{"compound": "TaNbW2S7O", "space_group": "Cm", "method": "DFT (PBE)", "remark": "doubtful: the cell and its end members may not have kept one structure", "enthalpy of mixing ΔH_mix from the Cmm2 end members TaNbW2O8 and TaNbW2S8 [meV per atom]": 49.95}